Calculations on the reaction Ga-O + HCl → Ga-Cl + H-O of one molecule with one Ga-O bond in Ga₂O₃ (amorphous) (at one 1.84 Å bond picked as typical, with the attacked Ga bonded to 4 O, and the leaving O to 3 Ga at angles of 114° and 114° to the bond, before the molecule comes) with r²SCAN+rVV10 (remark: a learned potential made the glass) yield a q_Bader(attacked Ga) of 1.93 e and a net atomic charge of the leaving O from Bader analysis of -1.30 e.